Calculated properties

## MgSeO₃·2H₂O in P2₁/c, No. 14
r²SCAN results
conduction-band effective mass: 2.20 m₀

## C₁₂H₁₂NaO₁₂Y in C222₁, No. 20
r2SCAN+rVV10 results
conduction-band effective mass: 3.50 m₀

## NaHoCl₄ in P2/c, No. 13
r2SCAN+rVV10 results
conduction-band effective mass: 1.80 m₀

## MgFe₄(PO₄)₄ in P1̄, No. 2
r2SCAN+U results
conduction-band effective mass: 28.00 m₀

## Cr₂(CN₂)₃ in R3̄c, No. 167
r²SCAN results
conduction-band effective mass: 2.50 m₀

## Sr2MnTe2F2 in P-4m2
r²SCAN results
conduction-band effective mass: 1.50 m₀

## LiCdCoF₆ in C2/c, No. 15
r2SCAN+U results
conduction-band effective mass: 17.00 m₀

## C₉H₁₄F₆N₃P in P1̄, No. 2
r2SCAN+rVV10 results
conduction-band effective mass: 2.40 m₀

## TlFeIrO₆ in P312, No. 149
r2SCAN+U results
conduction-band effective mass: 1.80 m₀

## WO(AsO₄) in C2/c, No. 15
r2SCAN+U results
conduction-band effective mass: 1.00 m₀

## K₂HfBr₂Cl₄ in C2/m, No. 12
r2SCAN+rVV10 results
conduction-band effective mass: 2.60 m₀

## C18H16F4N2 in P-1
r2SCAN+rVV10 results
conduction-band effective mass: 6.20 m₀

## Rb₂KVCl₆ in C2/m, No. 12
r2SCAN+U+rVV10 results
conduction-band effective mass: 14.00 m₀

## C₆H₁₆CdN₂O₁₁ in C2/c, No. 15
r2SCAN+rVV10 results
conduction-band effective mass: 8.50 m₀

## C₁₄H₁₇FO₄ in P1̄, No. 2
r2SCAN+rVV10 results
conduction-band effective mass: 5.20 m₀

## K₃SbCl₇ in Cm, No. 8
r2SCAN+rVV10 results
conduction-band effective mass: 14.00 m₀

## Cs₂MoSe₄ in Pnma, No. 62
r2SCAN+rVV10 results
conduction-band effective mass: 1.30 m₀

## Li₂ScCl₅ in Cmcm, No. 63
r²SCAN results
conduction-band effective mass: 2.60 m₀

## Tl₂PdBrCl₃ in Amm2, No. 38
r2SCAN+rVV10 results
conduction-band effective mass: 0.86 m₀

## BaMoO3(SeO3) in P21/c
r²SCAN results
conduction-band effective mass: 3.40 m₀

## LiTl₂PSe₄ in I4̄, No. 82
r2SCAN+rVV10 results
conduction-band effective mass: 0.88 m₀

## TlAgS in Pnma
r²SCAN results
conduction-band effective mass: 0.37 m₀

## BaCuAs in I41md
r2SCAN+rVV10 results
conduction-band effective mass: 0.13 m₀

## KAl3Ge2O9 in P63/mmc
r²SCAN results
conduction-band effective mass: 0.47 m₀